DFT results

At the PBE level, the (110) surface of zinc-blende AlP (F-43m) (7.8 Å film) shows a surface energy of 0.9 J m-2.
According to PW91, the rock salt hafnium nitride(001) surface (slab thickness = 9.1 Å) (remark: doubtful: it includes the strain energy of another functional's geometry) has a surface energy of 1.5 J m-2.
According to PBEsol, a (110)-oriented surface of zinc oxide (ZnO) (F-43m, No. 216) (slab thickness = 6.4 Å) has a surface energy of 1.0 J m-2.
At the PBE level, the scheelite zirconium germanate(001) surface (slab thickness = 8.0 Å) shows a surface energy of 0.8 J m-2.